Within RPBE//rev-vdW-DF2, CHNH2* dissociation to CNH2* + H* on the NiSi(111) surface exposing both Ni and Si is found to have an activation barrier from the adsorbed reactant of 1.23 eV.
the reaction star-C4* → CCC* + C* on Al/Sc-terminated Al3Sc(111) (star-C4: three bare carbon atoms around a fourth) was studied in rev-vdW-DF2 (remark: this method missed its lab check), where its activation barrier from the adsorbed reactant equals 1.91 eV.
*SiH3Cl → *SiH3 + *Cl on NbSi2(10-12) (Si-terminated) was studied in r2SCAN+rVV10//rev-vdW-DF2 (remark: the same calculation in rev-vdW-DF2 missed its lab check), where its activation barrier from the adsorbed reactant equals 0.23 eV and its energy of the transition state relative to the gas-phase reactant equals -0.80 eV.
Within r2SCAN+rVV10//rev-vdW-DF2, the loss of one O atom from adsorbed IrO(CH2CHCHCH2) to the Ir(211) surface, leaving Ir(CH2CHCHCH2)* and O* (remark: the same calculation in rev-vdW-DF2 missed its lab check; the barrier may be far too high, as the path may not begin at the reactant's lowest pose) is found to have an activation barrier from the adsorbed reactant of 0.69 eV.
Within rev-vdW-DF2, splitting of cyclo[CH(SiCl2)CHCHCHCH]* into cyclopentadienyl* and SiCl2* on C54-type TiSi2(111) with Si termination (remark: this method missed its lab check) is found to have an activation barrier from the adsorbed reactant of 0.35 eV.
Within rev-vdW-DF2, the reaction CH2C(CH)O* → CHCO* + CH2* on Cu(111) (remark: this method missed its lab check) is found to have an activation barrier from the adsorbed reactant of 0.97 eV.
the reaction CH3CH2CH2CH3* → CH3CH2CH2CH2* + H* on Si-terminated tetragonal WSi2(112) was studied in r2SCAN+rVV10//rev-vdW-DF2 (remark: the same calculation in rev-vdW-DF2 missed its lab check), where its activation barrier from the adsorbed reactant equals 1.30 eV and its energy of the transition state relative to the gas-phase reactant equals 0.89 eV.
Within RPBE//rev-vdW-DF2, the reaction Al(C2H5)3* → Al(C2H5)2* + C2H5* on Al-terminated θ-CuAl2(001) (remark: the saddle has no imaginary mode on a rigid slab) is found to have an activation barrier from the adsorbed reactant of 0.27 eV and an energy of the transition state relative to the gas-phase reactant of 0.25 eV.
Within rev-vdW-DF2, the dissociation of adsorbed Mo(NH2)F into adsorbed Mo(NH2) and F on Mo/N-terminated β-Mo2N(001) (remark: this method missed its lab check; the program warned about an electronic state) is found to have an activation barrier from the adsorbed reactant of 1.09 eV.
Within r2SCAN+rVV10//rev-vdW-DF2, W(CH2)(CH3)(ads) → W(CH3)(ads) + CH2(ads) on W(110) (remark: the same calculation in rev-vdW-DF2 missed its lab check) is found to have an activation barrier from the adsorbed reactant of 0.58 eV.
the reaction Ti(C2H5)CpCl2* → Ti(C2H4)CpCl2* + H* on Al-terminated Al3Ti(110) was studied in RPBE//rev-vdW-DF2 (remark: a bond is so stretched that an adsorbate may be little more than its pieces; the barrier may be too low, as DFT didn't follow the whole path; the barrier may be far too high, as the path may not begin at the reactant's lowest pose), where its activation barrier from the adsorbed reactant equals 0.81 eV.
Within RPBE//rev-vdW-DF2, the elementary step HCl* → Cl* + H* on the Ni-terminated (100) surface of δ-phase Ni2Si in the b < a < c axis setting (remark: the saddle is mainly another motion than the bond's breaking) is found to have an activation barrier from the adsorbed reactant of 0.05 eV and an energy of the transition state relative to the gas-phase reactant of -0.06 eV.
CH3N(C)CH2CCH(ads) → CH3N(C)CH2C(ads) + CH(ads) on Ni(111) was studied in optB88-vdW//rev-vdW-DF2 (remark: the same calculation in rev-vdW-DF2 missed its lab check), where its activation barrier from the adsorbed reactant equals 1.18 eV.
Within r2SCAN+rVV10//rev-vdW-DF2, the reaction SiH3* → SiH2* + H* on Co/Si-terminated CoSi(100) (remark: the same calculation in rev-vdW-DF2 missed its lab check; the slab's lower magnetic state isn't used) is found to have an activation barrier from the adsorbed reactant of 0.16 eV.
Within rev-vdW-DF2, *SiF3I → *SiF3 + *I on CoSi2(111) (Si-terminated) (remark: this method missed its lab check) is found to have an activation barrier from the adsorbed reactant of 0.44 eV and an energy of the transition state relative to the gas-phase reactant of 0.12 eV.
cyclo[C(C(CH2)(CH3))CHCHC(CH2)CHCH]_ad → cyclo[C(C(CH)(CH3))CHCHC(CH2)CHCH]_ad + H_ad on the (0001) surface of Ru was studied in rev-vdW-DF2 (remark: this method missed its lab check), where its activation barrier from the adsorbed reactant equals 0.50 eV.
the C–O cleavage step CO(a) → C(a) + O(a) on the Rh(111) facet precovered by CO at a surface density of 6.0 per nm² (supercell area of 1.01 nm²) was studied in RPBE//rev-vdW-DF2, where its activation barrier from the adsorbed reactant equals 3.23 eV, its reverse activation barrier from the separately adsorbed products equals 1.57 eV, its energy of the transition state relative to the gas-phase reactant equals 1.86 eV and its energy of the transition state less that on the clean surface, both relative to the gas equals 0.40 eV.
Within r2SCAN+rVV10//rev-vdW-DF2, dissociation of adsorbed MoOI into MoO* and I* on Si-terminated t-MoSi2(112) (tetragonal) (remark: the same calculation in rev-vdW-DF2 missed its lab check) is found to have an activation barrier from the adsorbed reactant of 0.54 eV.
Within RPBE//rev-vdW-DF2, the loss of one Si atom from adsorbed SiOH to the Mo(111) surface, leaving OH* and Si* is found to have an activation barrier from the adsorbed reactant of 0.18 eV.
Within r2SCAN+rVV10//rev-vdW-DF2, the elementary step *PO → *O + *P on Co(0001) (remark: the same calculation in rev-vdW-DF2 missed its lab check) is found to have an activation barrier from the adsorbed reactant of 0.45 eV.
SiH2OCH3* → CH3O* + SiH2* on the Si-terminated ZrSi2(021) surface (c < a < b) was studied in RPBE//rev-vdW-DF2, where its activation barrier from the adsorbed reactant equals 0.78 eV.
Within rev-vdW-DF2, CHNH* dissociation to HCN* + H* on the NiAl(110) surface exposing both Al and Ni (remark: this method missed its lab check) is found to have an activation barrier from the adsorbed reactant of 1.42 eV.
Al/Rh-terminated RhAl(110): Al(Me-amd)(CH3)2* -> Al(CH3)2* + Me-amd* (Me-amd: N,N'-dimethylacetamidinate) was studied in RPBE//rev-vdW-DF2 (remark: only an estimate, as no saddle converged; the reactant is unbound in this method, so this means little), where its activation barrier from the adsorbed reactant equals 0.22 eV.
Within rev-vdW-DF2, Al(N(CH3)2)2I* → Al(N(CH3)2)2* + I* on the Al-terminated Al3Ta(110) surface (remark: this method missed its lab check; the top lies below the separated reactants or products) is found to have an activation barrier from the adsorbed reactant of 0.45 eV and an energy of the transition state relative to the gas-phase reactant of -2.77 eV.